Calculated properties

RPBE//r²SCAN+rVV10 predicts that the etch step (*O)SiF3 + HCl(g) → *OH + SiClF3(g) (HCl breaking the last Si-O back bond; once the site has reacted with 2 HF) on α-quartz SiO2(10-10) at 7.6 vicinal silanol groups/nm² (supercell cross-section 1.31 nm²) (remark: not checked against measurements) has a binding energy of the reactant to the surface (negative if bound) of -0.01 eV, an E_rxn (non-interacting products minus non-interacting reactants) of -0.21 eV, an energy change on forming the adsorbed products from the separated reactants of 0.18 eV and an energy required to desorb the volatile reaction product of -0.39 eV.
RPBE//r²SCAN+rVV10 predicts that the reaction H2 → H* + H* (dissociative adsorption) on bare InP(110) (1.47 nm² cell) (remark: not checked against measurements) has a binding energy before reaction (negative if bound) of 0.05 eV, a reaction energy relative to the separated reactants of 0.48 eV and a reaction energy relative to the separated reactants, product at the best site found of -0.01 eV.
RPBE//r²SCAN+rVV10 predicts that the etch step Br2(g) → Br (on a further Ge and a further Ge) + Br (on the site's own Ge), with the surface's Ge-Ge parted, and Ge-F formed (the first reaction of Br2 near the Ge-Ge back bond of (*Ge)2GeF2; once the site has reacted with 1 F2) on fluorine-passivated Ge(100)-2×1 surface with one fluorine atom on each dimer atom (supercell cross-section 1.28 nm²) (remark: not checked against measurements) has a binding energy of the reactant to the surface (negative if bound) of 0.43 eV and a reaction energy from separated reactants to product of -0.22 eV.
rev-vdW-DF2//r²SCAN+rVV10 gives the reaction O-H* + Si3H8 → O-SiH2(SiH3)* + SiH4 (first ligand exchange) on hydroxylated α-Al2O3(0001), with 15.3 bridging OH per nm² (slab area 1.37 nm² per cell) (remark: not checked against measurements) an initial-state adsorption energy ΔE_ads (negative if energetically favourable) of -0.50 eV, an E_rxn (non-interacting reactants to non-interacting products) of 0.38 eV, an energy of the separated products relative to the separated reactants for the best site identified of -1.11 eV, a pre-desorption reaction energy E_rxn (vs. separated reactants) of 0.08 eV and an energy cost of releasing the product molecule from the surface into the gas phase of 0.30 eV.
HSE06-D3(BJ)//r²SCAN+rVV10 with a ωB97M-V cluster correction predicts that the reaction Si-H* + SiH3Me → Si-SiH2Me* + H2 (ligand exchange on a hydrogen-ended surface) on hydrogen-passivated Si(100)-2×1 surface with one H bonded to each dimer Si atom (slab area 1.18 nm² per cell) (remark: not checked against measurements) has an initial-state adsorption energy ΔE_ads (negative if energetically favourable) of -0.31 eV and an E_rxn (non-interacting reactants to non-interacting products) of -0.15 eV.
HSE06-D3(BJ)//r²SCAN+rVV10 gives the etch step *GaF2 + HF(g) → *GaF2-F + H (on 1 As), where F is shared with Ga (HF splitting its H-F bond; once the site has reacted with 2 HF) on bare GaAs(110) (1.35 nm² cell) (remark: not checked against measurements) a binding energy of the reactant to the surface (negative if bound) of -0.62 eV and a reaction energy from separated reactants to product of -0.55 eV.
rev-vdW-DF2//r²SCAN+rVV10 predicts that the etch step (*N)SiCl3 + HCl(g) → *NH + SiCl4(g) (HCl breaking the last Si-N back bond; once the site has reacted with 2 HCl) on (0001)-oriented β-Si3N4 capped with Cl and NH at respective areal densities of 6.0 and 6.0 per nm² (supercell cross-section 1.50 nm²) (remark: not checked against measurements; includes the strain of a crowded layer) has a binding energy of the reactant to the surface (negative if bound) of -0.16 eV, an E_rxn (non-interacting products minus non-interacting reactants) of -0.97 eV, an energy change on forming the adsorbed products from the separated reactants of -1.40 eV and an energy required to desorb the volatile reaction product of 0.43 eV.
RPBE//r²SCAN+rVV10 predicts that the reaction PH3(g) → PH2* + H* (dissociative adsorption) at the two atoms of one dimer (bare As and bare As) on clean β2(2×4) reconstruction of InAs(001) (top-layer dimer, 2.96 nm² cell) (remark: not checked against measurements) has a binding energy before reaction (negative if bound) of -0.09 eV and a reaction energy relative to the separated reactants of 0.60 eV.
HSE06-D3(BJ)//r²SCAN+rVV10 gives the ligand transfer F* + SiCl3(CH3) → Cl* + SiFCl2(CH3), which hands Cl to a top Sc atom (originally bonded to 5 F) on fivefold-coordinated site on ScF3(100) (1.62 nm^2 surface supercell) (remark: not checked against measurements) an initial-state adsorption energy E_ads (negative values indicate binding) of -0.83 eV, an energy of the separated products relative to the separated reactants of -0.38 eV, an energy of the adsorbed product state with respect to the separated reactants of -0.90 eV and a reaction energy of the product desorption step of 0.53 eV.
r²SCAN+rVV10 gives the reaction O-H* + Zr(NMe2)4 → O-Zr(NMe2)3* + HNMe2 (first ligand exchange) on monoclinic ZrO2(-111), hydroxylated with 2.3 nm⁻² terminal OH, 2.3 nm⁻² bridging OH and 2.3 nm⁻² H2O (periodic surface cell, 1.33 nm²) (remark: not checked against measurements; other bonds change too) a binding energy before reaction (negative if bound) of -1.66 eV, a reaction energy with both reactants and products at infinite separation of -2.05 eV and a pre-desorption reaction energy, from separated reactants to adsorbed products of -1.92 eV.
r²SCAN+rVV10 predicts that the ligand transfer Cl* + Htfac → tfac* + HCl (tfac = trifluoroacetylacetonate), which hands tfac to a top Mg atom (originally bonded to 5 Cl) on (10-14) MgCl2 (1.56 nm^2 surface supercell) (remark: not checked against measurements) has an initial-state adsorption energy E_ads (negative values indicate binding) of -1.08 eV, an energy of the separated products relative to the separated reactants of -0.10 eV and an energy of the adsorbed product state with respect to the separated reactants of 0.13 eV.
rev-vdW-DF2//r²SCAN+rVV10 gives the reaction Ga(CH3)3(g) → Ga(CH3)2* + CH3* (dissociative adsorption; Ga(CH3)2 goes to the N atom and CH3 to the In atom) at two bonded surface atoms (bare In and bare N) on clean InN(11-20) (1.40 nm² cell) (remark: not checked against measurements) a binding energy before reaction (negative if bound) of -1.51 eV and a reaction energy relative to the separated reactants of -1.86 eV.
HSE06-D3(BJ)//r²SCAN+rVV10 with a ωB97M-V cluster correction predicts that the etch step (*Ge)2(*GeH)Si(OH) + H2O(g) → (*Ge)2Si(OH)2 + *GeH2 (H2O breaking the Si-Ge dimer bond) on hydrogen-passivated Si0.5Ge0.5(100)-2×1 surface with a single H bonded to every dimer atom (reacting Si: initial d(Si-O) = 1.66 Å, d(Si-Ge) = 2.39, 2.39, 2.46 Å, 2.46 Å bond broken, 1.22 nm² supercell) (remark: not checked against measurements; one random arrangement of the alloy) has a binding energy of the reactant to the surface (negative if bound) of -0.48 eV.
rev-vdW-DF2//r²SCAN+rVV10 predicts that the ligand transfer F* + GaCl3 → Cl* + GaFCl2, which hands Cl to a top Hf atom (originally bonded to 5 F and 1 O) on amorphous HfO2 film surface carrying 6.7 fluorine atoms per nm² (1.19 nm^2 surface supercell) (remark: not checked against measurements; one patch of a glass that a learned potential made; the surface is metastable, as it has a lower form) has an initial-state adsorption energy E_ads (negative values indicate binding) of -1.23 eV, an energy of the separated products relative to the separated reactants of 0.60 eV, an energy of the adsorbed product state with respect to the separated reactants of -0.74 eV and a reaction energy of the product desorption step of 1.34 eV.
r²SCAN+rVV10 gives the reaction O-H* + InMe2(dmp) → O-InMe2* + NMe2Pr (first ligand exchange; dmp = 3-dimethylaminopropyl) on hydroxylated bixbyite In2O3(111) (3.4 bridging OH nm⁻²) (periodic surface cell, 1.78 nm²) (remark: not checked against measurements; a bond of the adsorbed molecule has already changed) a binding energy before reaction (negative if bound) of -1.26 eV.
ωB97M-V//r²SCAN+rVV10 with a CCSD(T) cluster correction gives the reaction GeH3SiH3(g) + H* → GeH3* + SiH4(g) (exchange with a surface group; the two bonds swap partners) at a surface Sn atom next to Ge on H-covered Ge(001)-2×1 (2.56 nm² cell) (remark: not checked against measurements) a binding energy before reaction (negative if bound) of -0.46 eV.